Computed values

Al₅NAs₂Sb₂ (space group R3m)
functional: MACE-MPA-0 (machine-learned potential)
second-order elastic constant C11: -77.92 GPa
second-order elastic constant C12: 214.8 GPa
second-order elastic constant C13: 52.40 GPa
second-order elastic constant C33: 131.6 GPa
second-order elastic constant C44: 10.71 GPa